Calculated properties

1. ZrSe2 in P-3m1, #164: DFT-LDA (remark: doubtful: it includes the strain energy of another functional's geometry) energy of formation -1.39 eV/atom
2. AlGa3N4 in Pmm2, #25: DFT-LDA energy of formation -0.62 eV/atom
3. ZrS2 in Pca21, #29: PET-OMAD-S (machine-learned potential) energy of formation -1.54 eV/atom; vs measured: ZrS2 (α, P-3m1): formation enthalpy -577.39 kJ/mol (298 K)
4. Ga2PSb in R3m, #160: DFT (PBEsol) energy of formation -0.18 eV/atom
5. Fe3PtB4 in Imm2, #44: DFT (PBEsol) energy of formation -0.28 eV/atom
6. InAu2Sb3 in P3m1, #156: PET-OMAD-S (machine-learned potential) energy of formation 0.14 eV/atom
7. SiGe7 in Pmm2: DFT-LDA energy of formation 0.02 eV/atom
8. GaAlO3 in R3c, #161: DFT (PBE) energy of formation -2.41 eV/atom
9. Pb3GeO4 in Cm, #8: DFT-LDA (remark: doubtful: it includes the strain energy of another functional's geometry) energy of formation -1.14 eV/atom
10. Ca3SiS in Pm-3m, #221: WC (remark: doubtful: it includes the strain energy of another functional's geometry) energy of formation -0.86 eV/atom
11. Ca4As2Se in P-6m2: DFT (r2SCAN) energy of formation -1.30 eV/atom
12. KLiTa2O6 in Cmmm: SevenNet-0 (machine-learned potential) energy of formation -2.65 eV/atom
13. stishovite (SiO2) in P42/mnm: DFT (r2SCAN) (remark: doubtful: it includes the strain energy of another functional's geometry) energy of formation -2.91 eV/atom; vs measured: formation enthalpy -874.4 kJ/mol (stishovite, 298 K)
14. Cu2InGaO4 in P-3m1, #164: WC (remark: doubtful: it includes the strain energy of another functional's geometry) energy of formation -1.19 eV/atom
15. TiTaGe2Si2 in C2, #5: DFT-LDA (remark: doubtful: it includes the strain energy of another functional's geometry) energy of formation -0.49 eV/atom
16. CaSrNb2O6 in P4/mmm: DFT-LDA (remark: doubtful: it includes the strain energy of another functional's geometry) energy of formation -3.20 eV/atom